Simulation summary

| Crystal | Symmetry | measured | Functional | Result |
|---|---|---|---|---|
| tetragonal Au₅GeBi | #123 | - | r²SCAN | Au 5d projected DOS at the Fermi level (states/eV per Au atom) 0.13; Ge 4s projected DOS at the Fermi level (states/eV per Ge atom) 0.090; Ge 4p projected DOS at the Fermi level (states/eV per Ge atom) 0.66; Bi 6s projected DOS at the Fermi level (states/eV per Bi atom) 0.024; Bi 6p projected DOS at the Fermi level (states/eV per Bi atom) 0.77 |
| hexagonal CrPdAs | #189 | - | r²SCAN | per-atom electron population of the occupied As(4p) states 3.7; band center ε_4p − EF of occupied As states -4.40 eV |
| tetragonal Rh₂IrCu | #123 | - | r²SCAN | volume-specific absorption cross-section σ_abs/V of a small sphere in H₂O (400–700 nm) 8.4 μm²/μm³; volume-specific absorption cross-section σ_abs/V of a small sphere in H₂O (700–1350 nm) 1.7 μm²/μm³ |
| monoclinic Rb₂CdZn₂Se₄ | #12 | - | HSE06 | calculated smallest direct band-gap energy Eg,dir 2.34 eV; calculated band gap in the presence of spin-orbit coupling 2.34 eV |
| hexagonal Zr₄AlGeC₂ | #187 | - | r²SCAN | ⟨q_Bader⟩(Zr) 1.62 e; ⟨q_Bader⟩(Al) -0.97 e; ⟨q_Bader⟩(Ge) -1.15 e; ⟨q_Bader⟩(C) -2.19 e |
| monoclinic KGa(SO₄)₂ | #12 | - | r²SCAN | hole effective mass along the b axis 1.8 m_e; hole effective mass at 2° from [10−1] 3.5 m_e; hole effective mass along [101] 16 m_e |
| tetragonal Fe₃Rh₂ | #139 | - | r²SCAN | unscreened Drude plasma frequency ħω_p 5.67 eV; minimum unscreened plasma energy over polarizations 5.52 eV; lowest bulk plasmon energy 8.69 eV; opaque-surface solar absorptance α_sol 40 %; visible light transmittance of a 10 nm film 17 %; width of the photon-energy range with hyperbolic dispersion 0.00 eV |
| triclinic Na₃CoCl₆ | #2 | - | r2SCAN+U | enthalpy of formation -1.50 eV/atom |
| monoclinic La₄RuAl | #15 | - | r²SCAN | ⟨q_Bader⟩(La) 0.83 e; ⟨q_Bader⟩(Ru) -1.64 e; ⟨q_Bader⟩(Al) -1.67 e |
| monoclinic NpPO₄ | #14 | - | r2SCAN shifted to the HSE06 gap | refractive index along the b axis at 589 nm 1.83; principal refractive index at 589 nm (axis inclined 62° to c) 1.84; refractive index at 589 nm in a direction 26° from the a axis 1.86 |
| LiAgF5 | I-4 | - | r²SCAN | dNN(Li–F) 1.88 Å; dNN(Ag–F) 1.91 Å |
| tetragonal LuCuSb₂ | #129 | - | r²SCAN | colour parameter L* 75; CIE a* 3; color parameter b* -2; C*ab 3 |
| BaSr2PtO6 | P21/c | - | r²SCAN | bulk modulus B0 94 GPa |
| triclinic YNb₂O₅N | #1 | - | r²SCAN | hole effective mass at 9° from the normal to the ac plane 4.2 m_e; mh at 9° to [100] 5.4 m_e; effective hole mass along a direction tilted 3° from the normal to the a–b plane 28 m_e |
| GaPO3Se | P1 | - | r²SCAN | electron band mass 0.48 m_e |
| rhombohedral BaCo₂(PO₄)₂ | #148 | - | r2SCAN+U | bulk modulus B0 79 GPa |
| monoclinic Na₂SrMg(PO₄)₂ | #14 | - | r²SCAN | energy above the convex hull 0.0 meV/atom; E_coh 5.32 eV/atom; D_calc 3.57 g/cm³ |
| cubic Cu₃AsS₄ | #215 | Cu3AsS4 (phase not stated): shear modulus = 47.5 GPa (298 K, ultrasound), Young's modulus = 132 GPa (298 K), density = 4.37 g/cm³ (298 K, pycnometric) | r²SCAN | G 31.2 GPa; Young's modulus (Y) 82.9 GPa; Poisson ratio 0.33; D_calc 4.50 g/cm³; B 80.4 GPa; universal anisotropy index A^U 0.77 |
| orthorhombic Pd₄SiP | #62 | - | r²SCAN | per-atom electron population of the occupied Pd(4d) states 9.2; band center ε_4d − EF of occupied Pd states -3.95 eV; per-atom electron population of the occupied Si(3p) states 2.8; band center ε_3p − EF of occupied Si states -4.98 eV; per-atom electron population of the occupied P(3p) states 3.5; band center ε_3p − EF of occupied P states -5.00 eV |
| hexagonal Hf₃V₂Ge₃ | #193 | - | r²SCAN | absolute value of the spin moment μS at the V site (SOC included) 1.33 Bohr magnetons |
| orthorhombic BaCuGe | #62 | - | r²SCAN | volume 27.0 A^3/atom |
| ZrNi15In4 | P4/mmm | - | r²SCAN | magnetization M 0.17 μ_B/atom |
| ilmenite CdSnO₃ | #148 | - | r²SCAN | me* in the ab plane 0.21 m_e; effective electron mass in the c direction 0.22 m_e |
| tetragonal TaVMo₆ | #123 | - | r²SCAN | shortest Mo–Mo distance 2.71 Å; dNN(V–Mo) 2.71 Å; dNN(Ta–Mo) 2.74 Å |